Simulation summary

crystal & symmetry & method & largest on-site spin moment [μ_B] \\
\hline
Mn2HgF6 & P42/mnm & r²SCAN & 4.610 \\